Calculated properties

Task: estimate the Stillinger-Weber (force field) result for Zn₄CdS₄Te (No. 160) (+1% biaxial strain in the (0001) plane).
Answer: energy relative to the unstrained cell 2.658 meV/atom and mean in-plane stress, positive in tension 1.842 GPa

Q: What does GGA-PBE give for ordered Mg₀.₂₅Zn₀.₇₅O (No. 8) (-4.5% biaxial strain in the (100) plane, other dimensions held) (remark: doubtful)?
A: The energy relative to the unstrained cell is 49.03 meV/atom.

Q: What does MACE-MPA-0 (machine-learned potential) give for PtZrSi₂ (No. 31) (+3% biaxial strain in the (001) plane, other dimensions held)?
A: The energy relative to the unstrained cell is 28.21 meV/atom and the mean in-plane stress, positive in tension is 8.739 GPa.

Q: What does PET-OMAD-S (machine-learned potential) give for ZrNbPb₂O₆ (No. 225) (+1% uniaxial strain along [110])?
A: The energy relative to the unstrained cell is 0.490 meV/atom and the uniaxial stress, positive in tension is 1.125 GPa.